HSE06 run on rhombohedral Cd2Zn3S2Te3 (space group R3m), +2% equibiaxial strain in (0001), other strain components zero finished: calculated lowest direct band-gap energy E_dir = 1.036 eV, ΔE vs. the undeformed cell = 6.812 meV per atom, average in-plane stress (tensile positive) = 2.126 GPa